[LDA] monoclinic Co2GeSi (P21, No. 4): energy relative to the composition-weighted average of CoSi and CoGe in their P213 forms = 24.64 meV/atom